DFT results

Formula	Space group	Case	Method	Remark	γ_surf [J/m²]
hexagonal ZrNiAl	P-62m	(10-10)-oriented surface, d_slab = 11.8 Å	PBEsol	-	2.32
monoclinic GeSiO4	P2_1/c	(010)-oriented surface, d_slab = 4.4 Å	r2SCAN+D3(BJ)-ATM	-	1.35
hcp Y	P6_3/mmc	(11-20)-oriented surface, d_slab = 5.4 Å	PBEsol	-	1.12
tetragonal RuRhAl2	P4/mmm	(110)-oriented surface, d_slab = 10.5 Å	PBEsol	-	2.45
orthorhombic GeTe	Pnma	(100)-oriented surface, d_slab = 18.0 Å	MACE-MPA-0 (machine-learned potential)	-	0.10
trigonal TaNb2C3	P-3m1	(10-10)-oriented surface, d_slab = 8.2 Å	PET-OMat-S (machine-learned potential)	-	2.89
trigonal Fe2Ni	P-3m1	(10-10)-oriented surface, d_slab = 10.1 Å	LDA	-	2.84
rhombohedral Sb	R-3m	(10-11)-oriented surface, d_slab = 7.2 Å	PET-OMAD-S (machine-learned potential)	-	0.30
C49 TiSi2	-	(001)-oriented surface, d_slab = 3.6 Å	MACE-MPA-0 (machine-learned potential)	-	1.68
hexagonal LaY	P6_3/mmc	(10-10)-oriented surface, d_slab = 12.7 Å	r²SCAN	doubtful: it includes the strain energy of another functional's geometry	0.93
CaF2-type NiSi2	-	(111)-oriented surface, d_slab = 9.3 Å	RPBE	doubtful: it includes the strain energy of another functional's geometry	0.96
C40 NbSi2	P6422	(0001) surface, 8.8 Å film	MACE-MPA-0 (machine-learned potential)	-	1.95
rhombohedral GaAl4P5	R3m	(11-20)-oriented surface, d_slab = 7.8 Å	MACE-MPA-0 (machine-learned potential)	-	0.80
TiB	Pnma	(001) surface, 11.3 Å film	r²SCAN	doubtful: it includes the strain energy of another functional's geometry	3.28
Ge2N2O	Imm2	(110) surface, 11.8 Å film	r2SCAN+rVV10	doubtful: it includes the strain energy of another functional's geometry	1.84
trigonal ZrAlN2	P-3m1	(10-10)-oriented surface, d_slab = 7.8 Å	PBE	-	1.74